DFT results

Task: estimate the binary-encounter-Bethe (BEB) theory on Hartree-Fock orbitals with an ωB97M-V threshold result for gaseous SeS2 (name: selenium disulfide) (remark: not checked against measurements; its ionization threshold is unsure; spin-contaminated).
Answer: peak electron-impact TICS 10.9 Å² and electron energy at which the ionization cross section peaks 60 eV

Q: What does PBEsol ΔSCF on r2SCAN+rVV10 geometries give for a Hf atom (bonded to 3 N and 5 C, and to 2 O of the surface) of intact adsorbed HfCp(NMe2)3 on Mo(110)-(2×1) with 0.5 ML of O in threefold hollow sites (coverage 0.89 per nm²) (remark: its lab check passed, but had no case like this; its calibration, in a metal, may not carry over; at best metastable, as a reacted form is lower; less sure for a transition metal in a compound)?
A: The Hf 4f7/2 BE (vs. EF, one-point calibration to experiment) is 16.05 eV.

Task: estimate the r2SCAN result for a Zn atom (bonded to 4 O; 3.08 Å from the defect) at an O vacancy (charge +2; the missing O was bonded to 1 Ga and 3 Zn; nearest metals Ga at 2.1 Å, Zn at 2.2 Å, Zn at 2.4 Å, Zn at 3.1 Å and Zn at 3.1 Å) in Ga-Zn-O in the amorphous phase (Ga:Zn at. ratio 1:2) (remark: not checked against measurements; a learned potential made the glass; without the cell's charged background, about 0.2 eV higher per unit of positive charge; with the core hole its sign may differ).
Answer: initial-state contribution to the Zn 1s binding energy shift from the average over Zn atoms in the defect-free film 0.33 eV and ΔEB(Zn 1s, initial state) with respect to the same site in the defect-free cell 0.07 eV

Task: estimate the PBEsol + a Boltzmann-Landauer line model result for a polycrystalline Cu (fcc) line with a 1 nm nonconducting liner (trench twice as deep as wide, 295 K, diffuse walls, grains as long as the conductor is wide) (remark: not checked against measurements; some of the line model's inputs missed their lab checks; the grain boundaries' resistance may not be converged; the grain boundaries' resistance may depend on the cell).
Answer: line resistance per unit length at 8 nm trench width 1330 Ω/μm, line resistance per unit length at 10 nm trench width 625 Ω/μm, line resistance per unit length at 15 nm trench width 174 Ω/μm, line resistance per unit length at 20 nm trench width 74.2 Ω/μm, line resistance per unit length at 50 nm trench width 6.20 Ω/μm and line resistance per unit length at 12 nm trench width 347 Ω/μm

Q: What does r2SCAN+rVV10 give for monoclinic P21/c Hf0.25Zr0.75O2 with 6.25% cation-site Ba doping and 3.12% of O sites vacant for charge compensation (stress-free, one quasi-random Zr23Hf7Ba2O62 cell)?
A: The Born effective charge Z* of Ba (average) is 2.88 e, the Born effective charge Z* of Zr (average) is 5.22 e, the Born effective charge Z* of Hf (average) is 5.22 e and the Born effective charge Z* of O (average) is -2.62 e.

Task: estimate the PBE0-D3(BJ)//ωB97X-D3(BJ) result for the gas-phase dissociative ionization e⁻ + dmbd → CH3C(CH2)C(CH)CH3⁺ (rearranged) + H + 2 e⁻ (parent molecule: 2,3-dimethyl-1,3-butadiene).
Answer: thermochemical threshold at 0 K 10.65 eV

Q: What does r2SCAN+rVV10 give for polar orthorhombic (Pca21) ZrO2 with Ga on 6.25% of the cation sites and Nb on 6.25% of the cation sites (stress-free, one quasi-random Zr28Ga2Nb2O64 cell) (remark: not checked against measurements)?
A: The ε∞ (mean) is 5.10.

Task: estimate the r2SCAN result for an H atom (neighbours Zn at 1.64 Å (which has 3 O), Zn at 1.71 Å (2 O); nearest O at 2.62 and 2.63 Å) at an O vacancy holding one H (charge -1; as H on metal; the missing O was bonded to 1 In, 1 Ga and 1 Zn; nearest metals Zn at 1.5 Å, Ga at 1.6 Å, In at 2.4 Å, Ga at 3.1 Å and Zn at 3.3 Å) in amorphous mixed oxide of indium, gallium and zinc in the atomic proportions 1:3:2 (remark: such values missed their lab check, which had only other elements; a learned potential made the glass; the structure isn't a minimum in HSE06; metals trap two of the electrons, and in HSE06 such forms are almost never as stable as charge +1).
Answer: ²H quadrupole coupling constant C_Q 0.088 MHz and quadrupolar asymmetry 0.06

Q: What does RPBE//rev-vdW-DF2 give for splitting of CH2OH* into co-products CH2* and OH* on the (211) face of rhodium?
A: The forward activation barrier from the adsorbed reactant is 0.74 eV.

Q: What does one-shot HSE06 on r2SCAN+rVV10 orbitals and geometries give for an unsupported 8-cation-layer HfO2 (101) slab cleaved from the tetragonal P42/nmc phase (indexed on a 3.6 × 3.6 × 5.2 Å cell, with 4 × (O replaced by 2 F) on each face per 45 Å² cell) (remark: not checked against measurements; it may have no barrier to the lower form; only metastable; the k-mesh can miss a band edge)?
A: The bulk-based electron affinity of the surface with the higher vacuum level is 2.62 eV and the E_vac − E_CBM(bulk) at the face with the lower vacuum level is 2.47 eV.

Q: What does PBEsol give for Cd2PdCa (No. 62) (r2SCAN structure, axes c < a < b)?
A: The ρλ along the a axis at constant λ is 16.4 ×10⁻¹⁶ Ω m², the ρ₀λ product along b (constant mean free path approximation) is 14.1 ×10⁻¹⁶ Ω m², the ρ₀λ product along c (constant mean free path approximation) is 18.7 ×10⁻¹⁶ Ω m² and the product of bulk resistivity and electron mean free path ρ0λ (constant λ, conductivity averaged over directions) is 16.2 ×10⁻¹⁶ Ω m².

Q: What does r2SCAN+rVV10//rev-vdW-DF2 give for Ta(CH3O)2 adsorbed on Al-terminated Al3Ta(110) (remark: the same calculation in rev-vdW-DF2 missed its lab check)?
A: The formation energy relative to Ta(s), CH4(g), H2O(g) and H2(g) is 0.60 eV.